First-principles data

Crystal; Symmetry; Method; Lattice constant a [Å]; Lattice constant c [Å]
YIr₃B₂; #191; r2SCAN; 5.444; 3.126